Calculated properties

Pb3SnSeTe3 [P4/mmm, tetragonal], under biaxial strain of +3% in the (001) plane by DFT-HSE06 -> theoretical minimum direct band gap 0.366 eV
Ti6Ga2O [Fm-3m] by DFT (LDA) (remark: doubtful: the gap is so narrow that the bands may be crossed or inverted) -> theoretical minimum direct band gap 0.146 eV
Na2ThAs2 [P-3m1, trigonal], under biaxial strain of +2.4% in the (11-20) plane by DFT-r2SCAN -> theoretical minimum direct band gap 1.858 eV
Sr4PbS5 [I4/m, tetragonal] by DFT (LDA) -> theoretical minimum direct band gap 2.291 eV
ordered Sc0.75Ga0.25N [C2/m, monoclinic] by TM -> theoretical minimum direct band gap 1.349 eV
HgZn3Se4 [P-43m] by mBJ -> theoretical minimum direct band gap 1.833 eV
RbAgTe [P63/mmc] by DFT-HSE06 -> theoretical minimum direct band gap 1.280 eV
SrZrSeO6 [P312, trigonal] by DFT-HSE06 -> theoretical minimum direct band gap 3.863 eV
ordered In0.25Ga0.25Al0.5P [Amm2, orthorhombic], under biaxial strain of +0.5% in the (001) plane by HSEsol -> theoretical minimum direct band gap 2.096 eV
ordered Cd0.75Zn0.25Se0.25Te0.75 [R3m, rhombohedral], (10-10) biaxial strain, ε∥ = -2.25%, ε⊥ = 0 by DFT-r2SCAN -> theoretical minimum direct band gap 0.942 eV
Ag3Mg2BiO6 [C2/m, monoclinic] by DFT-HSE06 -> theoretical minimum direct band gap 1.571 eV
ordered AuIn0.5Ga0.5Se2 [I-4, tetragonal] by HISS+SOC -> theoretical minimum direct band gap 0.431 eV, directional harmonic mean hole mass ⟨1/mh*⟩⁻¹ 0.123 mₑ
Na2CaHfTe4 [P2/m, monoclinic], under biaxial strain of -2.4% in the (001) plane by HISS+SOC -> theoretical minimum direct band gap 0.695 eV, strain-induced change in total energy 8.257 meV per atom, avg. in-plane stress (+ = tension) -1.852 GPa
Cu2CrS4 [P-42m, tetragonal], under biaxial strain of +1% in the (001) plane by SCAN0 -> theoretical minimum direct band gap 2.213 eV
wolframite InTaO4 [P2/c], +1% biaxial strain in the (001) plane by HSE12s -> theoretical minimum direct band gap 5.894 eV, strain-induced change in total energy 2.354 meV per atom, avg. in-plane stress (+ = tension) 3.116 GPa
ordered MgSe0.5Te0.5 [R-3m, rhombohedral], under biaxial strain of -1.6% in the (0001) plane by DFT-HSE06 -> theoretical minimum direct band gap 2.067 eV
BeCd4S5 [I-4, tetragonal] by HISS+SOC -> theoretical minimum direct band gap 3.049 eV
CdZnHg4Se4Te2 [Cm], at 4 GPa by DFT-HSE06 -> theoretical minimum direct band gap 0.609 eV
CsLiTe [P-6m2] by DFT-HSE06 -> theoretical minimum direct band gap 2.904 eV
ordered Ga0.75Al0.25P0.25As0.75 [R3m, rhombohedral] by DD-r²SCANH -> theoretical minimum direct band gap 1.928 eV
Na2ZnGeCl6 [R3, rhombohedral] by DFT-PBEsol -> theoretical minimum direct band gap 3.521 eV
CaFe2S4 [I4/m] by GW (G0W0 from r²SCAN) -> theoretical minimum direct band gap 2.795 eV
ordered PbS0.25Se0.5Te0.25 [P4/mmm, tetragonal], under biaxial strain of +0.5% in the (001) plane by DFT-HSE06 -> theoretical minimum direct band gap 0.602 eV
SrCaO2 [R-3m] by DD-RSH-CAM -> theoretical minimum direct band gap 6.714 eV
MgAs2 [I4_122, tetragonal] by DFT-HSE06 -> theoretical minimum direct band gap 1.516 eV
ferroelectric lithium tantalate, [0001] axis strained uniaxially by -3% by MS1 -> theoretical minimum direct band gap 4.343 eV; vs measured: unstrained LiTaO3 (R3c): smallest direct gap 4.9 eV (298 K)
BaCu2HfS4 [I222, orthorhombic] by DFT-HSE06 -> theoretical minimum direct band gap 2.546 eV
NaSr2LaSe4 [P2/m, monoclinic], under biaxial strain of -1.5% in the (001) plane by M06-SX -> theoretical minimum direct band gap 2.406 eV
Ge5SiN8 [F-43m], +1.5% biaxial strain in the (111) plane, other dimensions held by DFT-r2SCAN -> theoretical minimum direct band gap 2.288 eV
NaLiBe2Sb2 [P-3m1], +3.6% uniaxial strain along [11-20] by DD-RSH-CAM -> theoretical minimum direct band gap 1.684 eV
ordered Ga0.5Al0.5As0.5Sb0.5 [P3m1, trigonal], (0001) biaxial strain, ε∥ = -3.6%, ε⊥ = 0 by DFT-HSE06 -> theoretical minimum direct band gap 1.197 eV
BaMg2O3 [Immm, orthorhombic], (100) biaxial strain, ε∥ = +1.6%, ε⊥ = 0 by DFT-HSE06 -> theoretical minimum direct band gap 4.791 eV